With r²SCAN+D3(BJ)-ATM, we obtain for TaNbN2 in P-6m2 (+3% biaxial strain in the (11-20) plane) (remark: without LO-TO splitting) a top optical phonon of 621 cm⁻¹.

With PET-OMat-S (machine-learned potential), we obtain for beta-Si3N4 in P63/m a lowest optical phonon at the zone centre (negative if imaginary) of 177.8 cm⁻¹.